Calculated properties

1. NbVSn2O8 [Immm]: r2SCAN meta-GGA mean nearest-neighbour (NN) distance of niobium for a coordination number of 6 1.991 Å
2. NbTaS₃Se [No. 6]: PBE+D3(BJ) mean nearest-neighbour (NN) distance of niobium for a coordination number of 6 2.502 Å